First-principles data

formula & system & method & remark & ΔE_pot at 241.5 fs [eV] \\
\hline
initially bare TiN(100), after 5.6 exchanges per nm² of N for O & one impact of a neutral 25 eV Ar atom, normally incident, impact parameters 1.02 Å (O, at the top) and 1.35 Å (Ti, 0.2 Å below the top), 0 K, depth zero at the highest host atom, positive inward, negative outward & r2SCAN molecular dynamics & one trajectory, not a mean & 7.92 \\